rhombohedral Mn3Mo3Si2 [R32] by r²SCAN → plasma energy ħω_p 2.58 eV, rms band velocity at the Fermi level 2.48 ×10⁵ m/s, ρλ 19.4 ×10⁻¹⁶ Ω m², ωp,min 2.58 eV, Drude plasma energy (maximum over directions) 2.59 eV, product of bulk resistivity and mean free path (ρ0λ) along the optimal axis 19.0 ×10⁻¹⁶ Ω m²
hexagonal Au7Ca2Mg12 [P-6] by r²SCAN → plasma energy ħω_p 4.56 eV, rms band velocity at the Fermi level 6.49 ×10⁵ m/s, ρλ 16.6 ×10⁻¹⁶ Ω m², ωp,min 4.18 eV, Drude plasma energy (maximum over directions) 5.24 eV, product of bulk resistivity and mean free path (ρ0λ) along the optimal axis 12.6 ×10⁻¹⁶ Ω m²
tetragonal InRu2Ta [P4/mmm] by r²SCAN → plasma energy ħω_p 2.17 eV, rms band velocity at the Fermi level 5.79 ×10⁵ m/s, ρλ 63.4 ×10⁻¹⁶ Ω m², ωp,min 1.32 eV, Drude plasma energy (maximum over directions) 3.26 eV, product of bulk resistivity and mean free path (ρ0λ) along the optimal axis 30.9 ×10⁻¹⁶ Ω m²
Y4RhAg3 [P4/mmm] by r²SCAN → plasma energy ħω_p 4.88 eV, rms band velocity at the Fermi level 5.64 ×10⁵ m/s, ρλ 12.5 ×10⁻¹⁶ Ω m², ωp,min 4.81 eV, Drude plasma energy (maximum over directions) 4.91 eV, product of bulk resistivity and mean free path (ρ0λ) along the optimal axis 11.9 ×10⁻¹⁶ Ω m²
tetragonal IrPdRh4 [P4/mmm] by r²SCAN → plasma energy ħω_p 7.64 eV, rms band velocity at the Fermi level 4.67 ×10⁵ m/s, ρλ 4.32 ×10⁻¹⁶ Ω m², ωp,min 7.01 eV, Drude plasma energy (maximum over directions) 7.94 eV, product of bulk resistivity and mean free path (ρ0λ) along the optimal axis 3.99 ×10⁻¹⁶ Ω m²
hexagonal B2BaLaPt8 [P6/mmm] by r²SCAN → plasma energy ħω_p 3.72 eV, rms band velocity at the Fermi level 6.10 ×10⁵ m/s, ρλ 23.5 ×10⁻¹⁶ Ω m², ωp,min 2.56 eV, Drude plasma energy (maximum over directions) 5.33 eV, product of bulk resistivity and mean free path (ρ0λ) along the optimal axis 12.2 ×10⁻¹⁶ Ω m²
cubic BaPd4Sn12 [Im-3] by r²SCAN → plasma energy ħω_p 3.11 eV, rms band velocity at the Fermi level 4.60 ×10⁵ m/s, ρλ 26.2 ×10⁻¹⁶ Ω m²
orthorhombic InNi2Sr2 [Cmmm] by r²SCAN → plasma energy ħω_p 3.91 eV, rms band velocity at the Fermi level 5.04 ×10⁵ m/s, ρλ 17.7 ×10⁻¹⁶ Ω m², ωp,min 3.76 eV, Drude plasma energy (maximum over directions) 4.14 eV, product of bulk resistivity and mean free path (ρ0λ) along the optimal axis 16.9 ×10⁻¹⁶ Ω m²
orthorhombic PdSeTe [Pmn21] by r²SCAN → plasma energy ħω_p 3.63 eV, rms band velocity at the Fermi level 5.23 ×10⁵ m/s, ρλ 21.3 ×10⁻¹⁶ Ω m², ωp,min 2.68 eV, Drude plasma energy (maximum over directions) 4.05 eV, product of bulk resistivity and mean free path (ρ0λ) along the optimal axis 16.9 ×10⁻¹⁶ Ω m²
tetragonal FeRhSn4 [I422] by r²SCAN → plasma energy ħω_p 3.09 eV, rms band velocity at the Fermi level 3.73 ×10⁵ m/s, ρλ 20.5 ×10⁻¹⁶ Ω m², ωp,min 3.05 eV, Drude plasma energy (maximum over directions) 3.18 eV, product of bulk resistivity and mean free path (ρ0λ) along the optimal axis 19.3 ×10⁻¹⁶ Ω m²
orthorhombic CuSc2Zn5 [Cmcm] by r²SCAN → plasma energy ħω_p 4.04 eV, rms band velocity at the Fermi level 4.34 ×10⁵ m/s, ρλ 13.8 ×10⁻¹⁶ Ω m², ωp,min 3.26 eV, Drude plasma energy (maximum over directions) 4.76 eV, product of bulk resistivity and mean free path (ρ0λ) along the optimal axis 9.99 ×10⁻¹⁶ Ω m²
orthorhombic B2CeOs2 [Fddd] by r²SCAN → plasma energy ħω_p 2.47 eV, rms band velocity at the Fermi level 1.91 ×10⁵ m/s, ρλ 21.6 ×10⁻¹⁶ Ω m², ωp,min 1.90 eV, Drude plasma energy (maximum over directions) 3.02 eV, product of bulk resistivity and mean free path (ρ0λ) along the optimal axis 17.6 ×10⁻¹⁶ Ω m²
hexagonal Ga3Ni2PdSc3 [P-62m] by r²SCAN → plasma energy ħω_p 3.85 eV, rms band velocity at the Fermi level 4.01 ×10⁵ m/s, ρλ 14.6 ×10⁻¹⁶ Ω m², ωp,min 2.88 eV, Drude plasma energy (maximum over directions) 5.29 eV, product of bulk resistivity and mean free path (ρ0λ) along the optimal axis 7.50 ×10⁻¹⁶ Ω m²
monoclinic BiPd8Zn2 [C2/m] by r²SCAN → plasma energy ħω_p 4.06 eV, rms band velocity at the Fermi level 5.33 ×10⁵ m/s, ρλ 17.2 ×10⁻¹⁶ Ω m², ωp,min 3.35 eV, Drude plasma energy (maximum over directions) 4.83 eV, product of bulk resistivity and mean free path (ρ0λ) along the optimal axis 12.4 ×10⁻¹⁶ Ω m²
monoclinic N6NbSc3Ti2 [C2/m] by r²SCAN → plasma energy ħω_p 5.15 eV, rms band velocity at the Fermi level 5.51 ×10⁵ m/s, ρλ 10.9 ×10⁻¹⁶ Ω m², ωp,min 4.82 eV, Drude plasma energy (maximum over directions) 5.39 eV, product of bulk resistivity and mean free path (ρ0λ) along the optimal axis 10.1 ×10⁻¹⁶ Ω m²
monoclinic Cu3Li4O6 [Cm] by r²SCAN → plasma energy ħω_p 0.71 eV, rms band velocity at the Fermi level 1.06 ×10⁵ m/s, ρλ 113 ×10⁻¹⁶ Ω m², ωp,min 0.20 eV, Drude plasma energy (maximum over directions) 0.87 eV, product of bulk resistivity and mean free path (ρ0λ) along the optimal axis 70.6 ×10⁻¹⁶ Ω m²